We ran RPBE on rescaled rev-vdW-DF2 geometries on S-doped Mo(111) (one substitutional dopant, site 0.7 Å below the surface) (S moves off-site on relaxation) (remark: the same calculation in rev-vdW-DF2 missed its lab check on pure metals) and found that its E<sub>f</sub>(S_Mo) referenced to H<sub>2</sub>S(g) − H<sub>2</sub>(g) and solid Mo is -0.99 eV and its E<sub>segr</sub> from a like site at 5.2 Å depth to this site (negative if exothermic) is -2.96 eV.

We ran r²SCAN+rVV10 on rescaled rev-vdW-DF2 geometries on H-doped W(100) (one substitutional dopant, site 3.1 Å below the surface) (H sitting off-center within the vacancy, E<sub>f</sub> of the vacancy included) (remark: the same calculation in rev-vdW-DF2 missed its lab check on pure metals) and found that its H-for-W substitution energy vs. ½ H<sub>2</sub>(g) and bulk W is 3.15 eV and its E<sub>segr</sub> from a like site at 4.6 Å depth to this site (negative if exothermic) is -0.48 eV.

When I in place of one Al atom 2.1 Å below the Al/Ru-terminated RuAl(110) surface is calculated with RPBE on rescaled rev-vdW-DF2 geometries (remark: the same calculation in rev-vdW-DF2 missed its lab check on pure metals), the substitution energy of I for Al (I referenced to gas-phase HI minus ½ H<sub>2</sub>, Al to solid Al) is 3.78 eV and the E<sub>segr</sub> from a like site at 4.2 Å depth to this site (negative if exothermic) is 0.04 eV.

We ran rev-vdW-DF2 on the Zr_Nb defect 0.7 Å beneath the Si-terminated (10-12) surface of NbSi<sub>2</sub> (remark: this method missed its lab check on pure metals) and found that its E<sub>f</sub>(Zr_Nb) with respect to solid Zr and Nb is -0.20 eV and its E<sub>segr</sub> from a like site at 4.1 Å depth to this site (negative if exothermic) is -0.33 eV.

When Ir substituting for one Ti atom at a depth of 3.8 Å in Si/Ti-terminated Ti<sub>5</sub>Si<sub>3</sub>(0001) is calculated with r²SCAN+rVV10 on rescaled rev-vdW-DF2 geometries (remark: the same calculation in rev-vdW-DF2 missed its lab check on pure metals; the slab may have a lower magnetic state), the E<sub>f</sub>(Ir_Ti) with respect to solid Ir and Ti is -0.27 eV.

When substitutional Hf at a top-layer Sc site of the Sc-terminated ScSi(010) surface (setting with b > a > c) is calculated with rev-vdW-DF2 (remark: this method missed its lab check on pure metals; run without spin, though it may be magnetic), the E<sub>f</sub>(Hf_Sc) with respect to solid Hf and Sc is 0.89 eV.

We ran RPBE on r²SCAN geometries on Hf on Ni's site in amorphous Ni60Nb40 (mean over sites) (remark: not checked against measurements; a learned potential made the glass; only 2 sites gave a value) and found that its E<sub>sub</sub> with μ_Hf and μ_Ni set to the bulk elements is 0.91 eV.

When Ag-substituted C54-TiSi<sub>2</sub>(131) (one Ti site, 4.6 Å below the Si/Ti-terminated surface) (axes chosen so that a < b < c) is calculated with RPBE on rescaled rev-vdW-DF2 geometries (remark: the same calculation in rev-vdW-DF2 missed its lab check on pure metals), the E<sub>f</sub>(Ag_Ti) with respect to solid Ag and Ti is 2.98 eV.